Task: estimate the MS0 result for the (100) surface of Fr2SnI4 (I4/mmm) (9.2 Å film).
Answer: electron affinity 3.37 eV

Task: estimate the HSE06 result for a (11-20) film of Co$_2$IrNi (about 8 Å thick).
Answer: calculated band gap 0.00 eV